[HSE06] La3Y2ScTe6 [C2/m], neutral Te vacancy (next to 3 La, 1 Sc and 2 Y), 36-atom cell, from the pure elements (remark: doubtful: it includes the strain energy of another functional's geometry): formation energy = 3.96 eV
[r2SCAN] Sr3TaAl2O9 [P-3m1], Si substituting for Al, 1 in 6 (remark: doubtful): substitution energy E_sub = -1.04 eV
[r2SCAN] MgLaNi2P2 [P-3m1], (11-20) surface, 5.9 Å film: work function = 3.71 eV
[optB88-vdW] Ta₃Mo₅ [I4mm], Ti dopant on a Ta site (Ti(Ta)) (next to 8 Mo and 6 Ta), on 1 of 12 sublattice sites: density of electronic states g(E) within roughly 0.4 eV on either side of the Fermi level = 0.584 states/eV per atom
[DD-r2SCANH] wolframite-type InVO4 [P2/c], Er substituting for In, 1 in 4: calculated maximum bandgap in the neighbourhood of the Fermi energy = 3.328 eV, calculated E_LUMO − E_HOMO = 3.328 eV, cell spin magnetic moment = 3 μ_B, maximum local spin moment = 2.941 μ_B
[PBEsol] In₂Sn [C2/m], (001) facet, 6.5 Å slab: γ_surf = 0.42 J m-2
[HSE06] rocksalt ZrC [Fm3̄m], F dopant on a C site (F(C)), on 1 of 16 sublattice sites: density of electronic states g(E) within roughly 0.4 eV on either side of the Fermi level = 0.167 states/eV per atom
[optPBE-vdW] ordered Mg₀.₅Hg₀.₅I [R3̄m], (112̄0) facet, 10.2 Å slab (remark: doubtful: it includes the strain energy of another functional's geometry): γ_surf = 0.19 J m-2